First-principles data

Compound, Space group, Case, Functional, Remark, Density of states N(E) averaged over approximately E_F ± 0.2 eV [states/eV per atom]
LiAuSn2, P-3m1, "(10-10) surface, 7.4 Å film", LDA, doubtful, 0.349